* 3C-silicon carbide (F4̄3m), zinc atom occupying a carbon lattice site, charge +1, 3 unpaired electrons: DFT-PBEsol (remark: its small supercell probably lowers the symmetry; from a small supercell, whose images affect the defect strongly) Zn–Si distance to the 4 nearest Si neighbors 2.20 Å, longitudinal force constant ΦL(Zn–Si) for the 4 Si atoms nearest to Zn 10.7 eV/Å²
* Si (silicon), substitutional zinc, neutral, 2 unpaired electrons: DFT-r2SCAN (remark: rough, as its electronic state depends on the k-points) nearest-neighbor Zn–Si distance 2.32 Å, zinc–silicon separation for the 2nd through 4th closest neighboring silicon atoms 2.41 Å